Formula & System & Method & Remark & Mean effective coordination number of Y & Mean bond length of Y [Å] & Mean Bader charge of Y [e] & Shortest distance from Y to Y [Å] & Shortest distance from Y to O vacancy [Å] & Mean change in the bond vectors far from the dopants [Å] \\
\hline
unsupported 6-cation-layer (100) slab cleaved from ferroelectric o-ZrO$_2$ (Pca21) & polar axis: c, supercell: 1×2 (51 Å²), surfaces: bare, defects per supercell: 2 Y_Zr + 1 V_O, dopant position: outermost cation layer & r2SCAN+rVV10 & not checked against measurements; the doped film is only metastable & 5.0 & 2.235 & 2.23 & 4.31 & 2.51 & 0.02 \\